We ran LAK on Zn2CdSSe2 (space group P1) (remark: doubtful: it includes the strain energy of another functional's geometry) and found that its mixing energy relative to Cd3SSe2 and Zn3SSe2 in the R3 structure is 11.05 meV atom⁻¹.